Computed values

compound; system; functional; remark; result
interstitial O near the interface of amorphous HfO2 on amorphous InGaZn4O7; 1.9 Å into the amorphous HfO2 from interface 1, bonded to 2 Hf + 1 O at charge +2, bonded to 4 Hf at charge -2; HSE; "one site in one model; a metastable level; the glass itself may hold the carrier; this method missed its lab check"; "0/-1 CTL referenced to the VBM of amorphous InGaZn₄O₇ 2.12 eV; E_C − E_t (0/-1, a-InGaZn₄O₇) 0.35 eV; 0/-1 CTL referenced to the VBM of amorphous HfO₂ 1.88 eV; E_C − E_t (0/-1, a-HfO₂) 3.67 eV"
interstitial H atom in the vicinity of the a-Al₂O₃/a-InGaZn₄O₇ interface; distance to interface 2 = 3.9 Å, in a-InGaZn₄O₇, CN(O) = 1 at q = +1, CN(In) = 1 and CN(Zn) = 1 at q = -1; HISS; "one site in one model; one charge is only metastable; the glass itself may hold the carrier; includes a wider rearrangement of the stack; its depth differs with its charge; the same calculation in HSE06 missed its lab check"; +1/-1 CTL referenced to the VBM of amorphous InGaZn₄O₇ 3.48 eV